According to PBEsol on HSE06 geometries, interstitial F next to interstitial H in InGaZnO4 (P2/m) (Ga and Zn ordered in rows, charge +1, spin 1/2, about C1 symmetry, nucleus: In with 6 O at 2.15 to 2.26 Å, 3.16 Å from the atom with the most spin) (remark: a lower, rearranged state exists) has a quadrupole coupling eQVzz/h of ¹¹⁵In of 200 MHz and a net spin on the atom (in its Voronoi cell) of -0.001 electrons.